DFT results

Cu [Fm-3m, no. 225], Mg_Cu–Mg_Cu defect pair, supercell, N_sites = 108 / r²SCAN / Mg-Mg distance (in the most stable configuration found) 3.54 Å